Compound  System  Functional  Remark  Log10 of the Eyring rate per bond in s⁻¹ (80 °C, 1 mol/L of preassociated etchant)
the aqueous cleavage of the Ge-O bond of GeF3-OSiH3 (a cluster model of SiGe's oxide) by HF with H3O⁺  3 further explicit waters, etchant at 1 mol/L, its parts already together, associative path  LC-ωPBE-D3(BJ)/SMD//B3LYP-D4  this method missed its lab check; the change with temperature is unreliable; rough, as its top isn't a saddle  4.9